monoclinic WO3 [P2_1/c, #14], Ge atom occupying a W lattice site by DFT-r2SCAN (remark: this charge state isn't settled) -> Bader charge of the Ge atom in charge state -3 2.64 e
dissociation of adsorbed CO2 into adsorbed CO and O on O-precovered Ru(10-15) (8.9 O atoms per nm²), supercell area of 1.35 nm² by r2SCAN+rVV10//rev-vdW-DF2 (remark: the same calculation in rev-vdW-DF2 missed its lab check on clean surfaces' barriers; the barrier may be too high, as the path starts above the reactants' lowest state; the layer rearranges into a higher form than its reference, and a lower one may exist; the search may have missed a lower arrangement of the layer) -> energy barrier for the surface reaction from the adsorbed initial state 1.07 eV, ETS − E(gas-phase reactant) 0.57 eV
wurtzite-type AlN with chromium substituted on 4.17% of the cation sites, zero external stress, random alloy modelled by one Al46Cr2N48 SQS, no domain walls by r2SCAN+rVV10 (remark: this method missed its lab check) -> piezoelectric strain coefficient d33 6.1 pm/V, piezoelectric strain coefficient d31 -2.4 pm/V, piezoelectric strain coefficient d15 -2.2 pm/V, substrate-clamped piezoelectric response d33,f along c 4.55 pm/V
F_i defect in amorphous In-Ga-Zn oxide, cation ratio In:Ga:Zn = 3:2:1, EF at the CBM, referenced to ½F2 by DD-PBE0 (remark: a learned potential made the glass; not checked against measurements) -> standard deviation of the site-dependent formation energy for the charge state q = -1 0.27 eV